{"formula": "hydroxylated m-HfO2(-111) termination (per nm²: 2.3 terminal OH, 2.3 μ-OH, 2.3 H2O)", "case": "surface O atom (bonded to H and 3 Hf; 1.6 Å below the adsorbate-free surface's top heavy atom) beside reacted NF3 (split into FNO (with O from the slab, with no bond to the surface) and 2 × F (on Hf)), coverage = 0.76/nm2", "xc": "HSE06 ΔSCF on r2SCAN+rVV10 geometries", "remark": "its lab check passed, but had no case like this; other products may be lower", "EB(O 1s) (adsorbate-free surface E_vac = 0, calibrated to one experimental line) [eV]": 536.68, "O 1s core-level shift with respect to the substrate line [eV]": 1.96}